Within PBE, the ordered Na0.5K0.5Cl (11-20) surface (space group R-3m, #166) (6.4 Å thick film) is found to have a surface energy of 0.26 J/m2. Within PBE, the B20 NiSi (001) surface (space group P2_13, #198) (4.5 Å thick film) (remark: doubtful: it includes the strain energy of another functional's geometry) is found to have a surface energy of 0.93 J/m2. The (11-20) surface of Zn3S2Se (space group R3m) (3.9 Å film) was studied in PBEsol, where its surface energy equals 0.36 J/m2. Within PET-OMat-S (machine-learned potential), the ordered W0.6Mo0.4 (010) surface (space group Fmmm, #69) (4.5 Å thick film) is found to have a surface energy of 2.88 J/m2. The (110) surface of NiH (space group Fm-3m) (6.5 Å film) was studied in r2SCAN, where its surface energy equals 1.80 J/m2. The (110) surface of Nb3MoCo2 (space group Fmm2) (8.5 Å film) was studied in PBE (remark: doubtful: it includes the strain energy of another functional's geometry), where its surface energy equals 2.80 J/m2. Within PBEsol+D3, the wurtzite AlN (10-10) surface (space group P6_3mc, #186) (16.2 Å thick film) (remark: doubtful: it includes the strain energy of another functional's geometry) is found to have a surface energy of 2.62 J/m2. Within EAM (force field), the (0001) surface of hcp Ag (space group P63/mmc) (11.7 Å film) is found to have a surface energy of 0.85 J/m2. As measured, Ag (Fm-3m) has a mean surface energy of 1.14 J/m² (crystal-vapour). the LiNiOS (11-20) surface (space group P3m1, #156) (4.5 Å thick film) was studied in r²SCAN+rVV10, where its surface energy equals 1.02 J/m2. Within SevenNet-0 (machine-learned potential), the (010) surface of Ca2PbO4 (space group Pbam) (4.9 Å film) is found to have a surface energy of 1.00 J/m2. Within PBE, the β-NaS (11-20) surface (4.5 Å thick film) is found to have a surface energy of 0.33 J/m2. Within PBE, the TiTa2NbC4 (11-20) surface (space group R3m, #160) (7.9 Å thick film) is found to have a surface energy of 3.29 J/m2. Within PBEsol, the SnBi (100) surface (space group I-4m2, #119) (18.6 Å thick film) (remark: doubtful) is found to have a surface energy of 0.34 J/m2. the SiC (11-20) surface (space group R3m, #160) (7.7 Å thick film) was studied in LDA (remark: doubtful: it includes the strain energy of another functional's geometry), where its surface energy equals 3.01 J/m2. In experiments on SiC (phase not stated), the mean surface energy is 2.8 J/m² (ceramic). the RhWO2S2 (010) surface (space group Cmmm, #65) (8.0 Å thick film) was studied in PET-MAD-S 1.6 (machine-learned potential), where its surface energy equals 0.98 J/m2. Within PBEsol, the Co2Al3 (100) surface (space group C2/m, #12) (3.7 Å thick film) is found to have a surface energy of 1.55 J/m2.